Nb₄InSnC₂ (P6̄m2) | PET-OMAD-S (machine-learned potential) (remark: without LO-TO splitting) | maximum zone-center phonon frequency (no LO-TO splitting) 637 1/cm
InAl₇As₇P (Cm), under an applied pressure of 8 GPa | PET-MAD-S 1.6 (machine-learned potential) | volume per atom 21.1 Å^3/atom
In₃Ga₄P₆As (R3m), (0001) plane strained biaxially by +1% | r2SCAN meta-GGA | volume per atom 23.3 Å^3/atom
SrO₂ (I4/mmm), under an applied pressure of 9 GPa | DD-RSH-CAM | theoretical lowest direct bandgap 6.511 eV
BaMg₂LaCu (P4/mmm) | SevenNet-l3i5 (machine-learned potential) | frequency of the lowest Γ-point optical mode (negative values denote imaginary frequencies) -72.66 1/cm
LuTe (P63/mmc) | r2SCAN meta-GGA | ΔHf -1.31 eV/atom
Zr₂V₂C₃N (R3̄m), lattice parameters set to Ti₂V₂C₃N values | vdW-DF2 | average DOS within approximately ±0.2 eV of the Fermi level 0.435 states/eV per atom
FeCu₂Au (R3̄m) | DFT-LDA | average DOS within approximately ±0.2 eV of the Fermi level 0.625 states/eV per atom | Fermi velocity averaged over the Fermi surface 4.505 10⁵ m/s | DOS spin polarization near EF -46.36 % | maximum local spin moment 2.493 Bohr magnetons
V5Al (C2/m) | HSE06 hybrid DFT | ΔHf -0.14 eV/atom
Na3Cu3Sb2Se2S6 (P1) | B3LYP | theoretical band-gap energy 1.66 eV
hexagonal InGaO₃, strained +1.12% in shear between [112̄0] and [0001] | DFT-LDA | theoretical lowest direct bandgap 1.739 eV [measured: unstrained InGaO3 (β-Ga2O3 type, C2/m): band gap = 3.3 eV (approximate)]
AgAl₇ (Fm3̄m) | EAM (force field) | Voigt–Reuss–Hill shear modulus 26.65 GPa | Hill-averaged Young's modulus 72.63 GPa | elastic tensor component C11 116.6 GPa | elastic tensor component C12 73.93 GPa | elastic tensor component C44 30.93 GPa | ν_VRH 0.363